Computed values

We ran r²SCAN+rVV10 on TaTe4 in P4/ncc (at 600 K) and found that its cubic forces at classical thermal displacements percent of harmonic is 22, its four phonon percent of heat carrying phonons scattering is 5 and its tunnelling percent of conductivity is 12.
When half-Heusler MnCuSb is calculated with r²SCAN, the mean phonon frequency (Mn) is 133 cm-1, the mean phonon frequency (Cu) is 157 cm-1 and the mean phonon frequency (Sb) is 125 cm-1.